{"formula": "NiBr⁺ formation from gas-phase NiBr₂ (e⁻ + NiBr₂ → NiBr⁺ + Br + 2e⁻)", "xc": "r2SCAN-D4//ωB97X-D3(BJ)", "remark": "not checked against measurements; a ground state's spin is unsure", "0 K thermochemical threshold energy [eV]": 12.26}
{"formula": "the gas-phase ion-pair formation e⁻ + SiMe3(SH) → SiMe2(SH)⁺ + CH3⁻ + e⁻", "xc": "PBE0-D3(BJ)//ωB97X-D3(BJ)", "remark": "not checked against measurements", "0 K thermochemical threshold energy [eV]": 10.12}
{"formula": "ionizing collision of an electron with a free HfHCl₃ molecule producing HfHCl₂ + Cl⁺ + 2e", "xc": "PBE0-D3(BJ)//ωB97X-D3(BJ)", "remark": "not checked against measurements", "0 K thermochemical threshold energy [eV]": 18.33}
{"formula": "gas-phase dissociative electron attachment e⁻ + ZnCl(NMe2) → Zn(NMe2)⁻ + Cl", "xc": "PBE0-D3(BJ)//ωB97X-D3(BJ)", "remark": "not checked against measurements", "0 K thermochemical threshold energy [eV]": 3.18}
{"formula": "gas-phase dissociative electron attachment e⁻ + Sn(OEt) → Sn⁻ + OEt", "xc": "PBE0-D3(BJ)//ωB97X-D3(BJ)", "remark": "not checked against measurements; a structure keeps a stray imaginary mode", "0 K thermochemical threshold energy [eV]": 1.74}
{"formula": "gas-phase negative ion formation via e⁻ + SiF₂Br → SiF₂⁻ + Br", "xc": "r2SCAN-D4//ωB97X-D3(BJ)", "remark": "not checked against measurements", "0 K thermochemical threshold energy [eV]": 1.82}
{"formula": "gas-phase ion-pair formation e⁻ + n-Si4H10 → SiH3SiH2SiH2SiH2⁺ (rearranged) + H⁻ + e⁻", "case": "parent molecule: tetrasilane", "xc": "B2GP-PLYP-D3(BJ)//ωB97X-D3(BJ)", "remark": "not checked against measurements", "0 K thermochemical threshold energy [eV]": 9.54}
{"formula": "gas-phase dissociative electron attachment e⁻ + ZrCl2(NMe2)2 → ZrCl(NMe2)2⁻ + Cl", "xc": "PBE0-D3(BJ)//ωB97X-D3(BJ)", "remark": "not checked against measurements", "0 K thermochemical threshold energy [eV]": 4.87}